{"compound": "Ru(0001)-(2×2) with 0.25 ML of O in hcp sites", "system": "Hf atom (in C13H17HfO; bonded to O and 10 C, and to O of the surface) of reacted Hf(MeCp)2Me(OMe) (split into C13H17HfO (on O) and CH3 (on Ru)), 0.57 nm⁻² coverage", "method": "r2SCAN+rVV10", "remark": "other products may be lower", "Hf–O bond length [Å]": 1.93, "min. Hf-C bond distance [Å]": 2.51, "maximum bond distance r_max(Hf–C) [Å]": 2.59, "Hf–O(surf) bond length [Å]": 2.12, "vertical distance above the highest heavy atom of the adsorbate-free surface [Å]": 2.3}